Calculated properties

1. interstitial H atom in the vicinity of the a-Al2O3/a-SiO2 interface, 2.6 Å from interface 1 in a-Al2O3, bonded to 1 O for q = +1 and to 2 Al for q = -1: HSE06 (remark: one site in one model; a metastable level; includes a wider rearrangement of the stack; the H stays a proton, with its electrons on the stack's own atoms; its depth differs with its charge; this method missed its lab check) defect level (0/-1) above E_V of a-Al2O3 2.39 eV, trap level (0/-1) below E_C of a-Al2O3 3.05 eV, defect level (0/-1) above E_V of a-SiO2 2.91 eV, trap level (0/-1) below E_C of a-SiO2 4.56 eV